Computed values

TlAsF6 (space group R-3) by r2SCAN => mass per unit volume 5.40 g cm⁻³, decomposition energy ΔEd (compound minus competing phases) -174 meV atom⁻¹
Ti7MnO16 (space group Pmm2) by r2SCAN => mass per unit volume 3.97 g cm⁻³, decomposition energy ΔEd (compound minus competing phases) 16 meV atom⁻¹, E_coh per atom 6.54 eV/atom
Cu2Na4SbP (space group Amm2) by r2SCAN => mass per unit volume 3.52 g cm⁻³, decomposition energy ΔEd (compound minus competing phases) 32 meV atom⁻¹, E_coh per atom 2.67 eV/atom
Ir2Ca5ICl (space group I4/mcm) by PBEsol => mass per unit volume 5.20 g cm⁻³, decomposition energy ΔEd (compound minus competing phases) 39 meV atom⁻¹, N(EF) 0.40 per eV per atom
Bi4Au7CoSb12 (space group R-3) by r2SCAN => mass per unit volume 10.18 g cm⁻³, decomposition energy ΔEd (compound minus competing phases) 36 meV atom⁻¹, E_coh per atom 2.87 eV/atom, N(EF) 0.45 per eV per atom
Pd4LaBaGeSi3 (space group P2_1/m) by PBEsol => mass per unit volume 7.42 g cm⁻³, N(EF) 0.42 per eV per atom
Cs2CeCuF6 (space group Fm-3m) by r2SCAN+U => mass per unit volume 5.12 g cm⁻³, decomposition energy ΔEd (compound minus competing phases) 153 meV atom⁻¹
TlNb8Hf4Si12Sb8Te4 (space group I4/mmm) by r2SCAN+rVV10 => mass per unit volume 7.95 g cm⁻³, decomposition energy ΔEd (compound minus competing phases) 25 meV atom⁻¹, E_coh per atom 5.26 eV/atom, N(EF) 0.25 per eV per atom
ordered BeTe0.5Se0.5 (space group I-42d) by r2SCAN+rVV10 => mass per unit volume 4.75 g cm⁻³, decomposition energy ΔEd (compound minus competing phases) 27 meV atom⁻¹, E_coh per atom 3.92 eV/atom
Ta2Ni12LiCsO18 (space group C2/m) by r2SCAN+U => mass per unit volume 6.32 g cm⁻³, decomposition energy ΔEd (compound minus competing phases) 51 meV atom⁻¹
La3N2 (space group Fddd) by r2SCAN+rVV10 => mass per unit volume 6.63 g cm⁻³, decomposition energy ΔEd (compound minus competing phases) 33 meV atom⁻¹, E_coh per atom 5.72 eV/atom, N(EF) 0.52 per eV per atom
TaTiMg4N6 (space group C2) by r2SCAN => mass per unit volume 5.58 g cm⁻³, decomposition energy ΔEd (compound minus competing phases) 72 meV atom⁻¹, E_coh per atom 5.26 eV/atom, N(EF) 0.32 per eV per atom